Calculated properties

Compound, Space group, Case, Functional, Remark, Result
BaAgVTe₃, "P2₁/m, no. 11", -, PBEsol+DMFT, -, largest paramagnetic-state d-shell local moment at long times 2.501 μ_B; instantaneous d-shell moment (maximum over sites) 2.804 μ_B
Ti₃GaC, "P4/mbm, no. 127", "(100) facet, 8.7 Å thin film", HISS, -, theoretical energy gap 0.00 eV
spinel Ni₂GeO₄, -, "Se(Ni), on 1 of 8 sublattice sites", GW (G0W0@HSE06), -, theoretical width of the largest electronic gap close to EF 2.977 eV; theoretical energy of the lowest unoccupied state relative to the highest occupied state 2.977 eV
Y2CoZn, Fm-3m, "neutral Zn-on-Y antisite, 32-atom cell", optB88-vdW, -, density of states within about 0.4 eV of the Fermi energy 0.775 states/eV per atom; electron spin polarization in an energy window around EF -6.35 %; net μ_spin per cell 2.437 μ_B; maximum local spin moment 0.642 μ_B
AlB2, P6/mmm, "Ga substituting for B, 1 in 48", optB88-vdW, -, density of states within about 0.4 eV of the Fermi energy 0.126 states/eV per atom
FeAlGe, "P4₂/mmc, no. 131", "Ni(Fe), on 1 of 8 sublattice sites", HSE06, -, density of states within about 0.4 eV of the Fermi energy 0.341 states/eV per atom
Zr₄Sn, "Imma, no. 74", -, PBEsol, -, density of states within about 0.4 eV of the Fermi energy 1.138 states/eV per atom; Hill-averaged shear modulus GH 35.26 GPa; aggregate Young's modulus Y (VRH) 95.30 GPa; Poisson's ratio (Hill) 0.352
BaGaSnH, "P3m1, no. 156", "Sb(Sn), on 1 of 9 sublattice sites", PBEsol, -, theoretical energy of the lowest unoccupied state relative to the highest occupied state 0.000 eV
CaAlAsO, "P6₃mc, no. 186", "(11-20) facet, 7.8 Å thin film", HSE06, -, EA 2.19 eV
CaInN, "P4/nmm, no. 129", "neutral V(Ca), 24-atom simulation cell", r2SCAN+D3(BJ), -, density of states within about 0.4 eV of the Fermi energy 0.252 states/eV per atom
CoPt₅, "P-62m, no. 189", "(10-10) facet, 12.3 Å thin film", HSE06, -, total magnetic moment per atom 0.78 μB/atom
Pd4AuZn5, P4/mmm, "(110) surface, 6.1 Å film", optB88-vdW, doubtful: it includes the strain energy of another functional's geometry, surface energy γ 1.27 J m-2